Simulation summary

Formula, Space group, Theory, Shear modulus G [GPa], E [GPa], Poisson's ratio (μ), Mass density [g/cm³], B [GPa], Universal anisotropy, expt.
ZrI₄, "C2/c, no. 15", r2SCAN+rVV10, 7.1, 17.8, 0.25, 4.88, 11.9, 0.96, "ZrI4 (α, orthorhombic): density 4.85 g/cm³"